At the PBEsol on HSE06 geometries level, a Ca interstitial in silicon (charge +1, spin 1/2, about C3v symmetry, nucleus: Si with 4 Si at 2.35 to 2.36 Å, 4.56 Å from the atom with the most spin, mean of 3 alike) (remark: probably depends on the cell's size) shows a local spin population from Voronoi analysis of 0.006 electrons. At the DD-PBE0 on HSE06 geometries level, O on the C site neighboring a Si vacancy in 3C-silicon carbide (3C polytype, charge +1, spin 3/2, about C3v symmetry, nucleus: Si with 4 C at 1.88 to 1.89 Å, 4.61 Å from the atom with the most spin, mean of 6 alike) (remark: a state with opposed spins is lower; not HSE06's ground state) shows a local spin population from Voronoi analysis of 0.007 electrons. At the r2SCAN on HSE06 geometries level, Al on the Si site neighboring a N vacancy in β-silicon nitride (space group No. 176) (charge +1, spin 1/2, on the N site with 3 Si at a mean 1.73 Å, about Cs symmetry, nucleus: Si with 3 N at 1.69 Å, with the most spin, mean of 2 alike) (remark: this charge is never the stable one) shows a local spin population from Voronoi analysis of 0.264 electrons. At the hybrid DFT (HSE06) level, Al on Si's site next to Al on Si's site in alpha-quartz SiO2 (space group P3221) (charge -1, spin 1/2, about C1 symmetry, nucleus: Si with 4 O at 1.58 to 1.62 Å, 3.92 Å from the atom with the most spin) shows a local spin population from Voronoi analysis of 0.001 electrons and a Nd↑ − Nd↓ in the atom's PAW sphere of 0.001 electrons.